Compound & Space group & System & Functional & Result \\
\hline
rhombohedral hafnium cobalt copper germanide Hf2CoCuGe2 & #160 & - & DFT-r2SCAN & average electron effective mass 0.50 m_0 \\
(001)-oriented orthorhombic intermetallic MgAg2 surface & #63 & 11.9 Å film & PET-OMAD-S (machine-learned potential) & surface energy σ 0.91 J/m2 \\